Simulation summary

According to r²SCAN+rVV10, Ti-doped t-Hf₀.₅Zr₀.₅O₂ (P42/nmc, 6.25% Ti on cation sites) (clamped to the polar phase's (111) plane at -1% biaxial strain, in its own lowest orientation, one quasi-random Hf15Zr15Ti2O64 cell) (remark: the tetragonal cell is distorted, and is tetragonal only on average) has an effective coordination number around Ti of 4.3, a mean bond distance of Ti to its bonded neighbours of 1.882 Å, an effective coordination number around Hf of 6.3, a mean bond distance of Hf to its bonded neighbours of 2.115 Å, an effective coordination number around Zr of 6.7 and a mean bond distance of Zr to its bonded neighbours of 2.149 Å.
According to r²SCAN+rVV10, rutile TiO₂ with 2 Al_Ti and 1 V_O per 16-f.u. cell (lowest arrangement found, (110) film at +2% biaxial strain, space group Cm) (remark: not checked against measurements; the rutile cell can't hold a distortion that may lower it; for one orientation of the dopants) has an effective number of nearest neighbors around Ti of 5.4, a maximum atomic displacement of Ti relative to its ideal position of 0.38 Å and a maximum atomic displacement of O relative to its ideal position of 0.18 Å.
At the r²SCAN+rVV10 level, perovskite-phase CaTiO₃ with 1 gallium and 1 niobium co-substituted for titanium in every 8 formula units (lowest arrangement found, stress-free, space group P1) (remark: not checked against measurements) shows an effective number of nearest neighbors around Ti of 5.9, a maximum atomic displacement of Ti relative to its ideal position of 0.08 Å, an average Nb–ligand bond length of 1.972 Å, a smallest nearest-neighbor distance around Nb of 1.954 Å, an effective number of nearest neighbors around Nb of 6 and a maximum atomic displacement of Nb relative to its ideal position of 0.01 Å.
At the r²SCAN+rVV10 level, the antipolar Pbca polymorph of Hf₀.₅Zr₀.₅O₂ co-substituted with aluminum (12.5% of metal sites) and titanium (6.25% of metal sites) and compensated by oxygen vacancies (3.12% of oxygen sites) (stress-free, one quasi-random Hf13Zr13Al4Ti2O62 cell) shows an effective coordination number around Ti of 5.4, a mean bond distance of Ti to its bonded neighbours of 1.967 Å, an effective coordination number around O of 3.2 and a mean bond distance of O to its bonded neighbours of 2.082 Å.
At the r²SCAN+rVV10 level, polar orthorhombic HfO₂ (space group 29) with a cation-site Ti fraction of 12.5% (stress-free, one quasi-random Hf28Ti4O64 cell) shows an effective coordination number around Ti of 6.1, a mean bond distance of Ti to its bonded neighbours of 2.022 Å, an effective coordination number around Hf of 6.8, a mean bond distance of Hf to its bonded neighbours of 2.126 Å, an effective coordination number around O of 3.4 and a mean bond distance of O to its bonded neighbours of 2.110 Å.
At the r²SCAN+rVV10 level, rutile TiO2 with 2 Ga for Ti and 1 O vacancy in 8 formula units (lowest arrangement found, (110) film at +2% biaxial strain, space group P1) (remark: not checked against measurements; for one orientation of the dopants) shows an effective number of nearest neighbors around Ti of 5.4, a maximum atomic displacement of Ti relative to its ideal position of 0.30 Å and a maximum atomic displacement of O relative to its ideal position of 0.29 Å.
According to r²SCAN+rVV10, a perovskite (SrTiO₃)_4 cell with 1 O missing and Ca occupying 1 of the Ti positions (lowest arrangement found, stress-free, space group Cm) (remark: not checked against measurements; the perovskite cell is partly reconstructed) has an effective number of nearest neighbors around Ti of 5, a maximum atomic displacement of Ti relative to its ideal position of 0.32 Å, an average Ca–ligand bond length of 2.280 Å, a smallest nearest-neighbor distance around Ca of 2.182 Å, an effective number of nearest neighbors around Ca of 4.7 and a maximum atomic displacement of Ca relative to its ideal position of 0.26 Å.
At the r²SCAN+rVV10 level, rutile-type TiO₂ with 1 Al on the Ti sublattice and 1 Cl on the O sublattice per 8-formula-unit cell (lowest arrangement found, stress-free, space group Cm) (remark: not checked against measurements) shows an effective number of nearest neighbors around Ti of 5.2, a maximum atomic displacement of Ti relative to its ideal position of 0.41 Å, a maximum atomic displacement of O relative to its ideal position of 0.14 Å and a maximum atomic displacement of Cl relative to its ideal position of 0.11 Å.